Calculated properties

isolated neutral Rb–La atom pair, lowest-lying state found, unrestricted orbitals / scalar-relativistic CCSD(T) (remark: unlike r2SCAN's) / N↑ − N↓ at 1.2 Å separation: 0.00 / N↑ − N↓ at 1.3 Å separation: 0.00 / N↑ − N↓ at 1.5 Å separation: 2 / N↑ − N↓ at 1.6 Å separation: 2